Calculated properties

formula	case	method	remark	result
clean Si(001)-2×1, strained by −1.5% in its plane	neutral Ge atom on Si's site, 2.29 nm² cell	r2SCAN+rVV10	this method missed its lab check	segregation energy from the ninth to the top atomic layer, negative if favourable -0.36 eV; ΔE(9→2), negative when favorable -0.01 eV; segregation energy to the 3rd atomic layer from the 9th, between the dimer rows (negative = energetically favored) -0.04 eV; segregation energy from layer 9 to layer 3 (beneath a dimer row), negative if favorable 0.03 eV; E_seg(9→4), inter-row site, negative = favourable -0.04 eV; E_seg, 9th → 4th layer, under a dimer row (negative if favorable) 0.02 eV
clean Si(001)-2x1	neutral In atom on Si's site, cell cross-section 2.36 nm² parallel to the surface	r2SCAN+rVV10	this method missed its lab check; may include the trapping of the dopant's carrier	segregation energy from the ninth to the top atomic layer, negative if favourable -1.74 eV; ΔE(9→2), negative when favorable -1.02 eV; segregation energy to the 3rd atomic layer from the 9th, between the dimer rows (negative = energetically favored) -0.62 eV; segregation energy from layer 9 to layer 3 (beneath a dimer row), negative if favorable -1.04 eV; E_seg(9→4), inter-row site, negative = favourable -0.44 eV; segregation energy from the ninth to the sixth atomic layer, negative if favourable -0.11 eV
H-saturated Si(001)-(2×1) surface	neutral Sn atom on Si's site, calculated in a cell of 2.36 square nanometers	HSE06-D3(BJ)//r2SCAN+rVV10	r2SCAN+rVV10 missed its lab check	segregation energy from the ninth atomic layer to the top atomic layer (negative if favourable) -0.07 eV; segregation energy from the ninth atomic layer to the second atomic layer (negative if favourable) -0.12 eV; segregation energy from the ninth atomic layer to the third atomic layer (between the dimer rows) (negative if favourable) -0.24 eV; segregation energy from the ninth atomic layer to the third atomic layer (under a dimer row) (negative if favourable) 0.14 eV; segregation energy from the ninth atomic layer to the fourth atomic layer (between the dimer rows) (negative if favourable) -0.19 eV; segregation energy from the ninth atomic layer to the fourth atomic layer (under a dimer row) (negative if favourable) 0.20 eV
clean Si(001)-2×1, strained by −1.5% in its plane	neutral C atom on Si's site, calculated in a cell of 2.29 square nanometers	RPBE//r2SCAN+rVV10	r2SCAN+rVV10 missed its lab check	segregation energy from the ninth atomic layer to the top atomic layer (negative if favourable) -0.60 eV; segregation energy from the ninth atomic layer to the second atomic layer (negative if favourable) -0.23 eV; segregation energy from the ninth atomic layer to the third atomic layer (between the dimer rows) (negative if favourable) 0.32 eV; segregation energy from the ninth atomic layer to the third atomic layer (under a dimer row) (negative if favourable) -0.68 eV; segregation energy from the ninth atomic layer to the fourth atomic layer (between the dimer rows) (negative if favourable) 0.24 eV; segregation energy from the ninth atomic layer to the fourth atomic layer (under a dimer row) (negative if favourable) -0.59 eV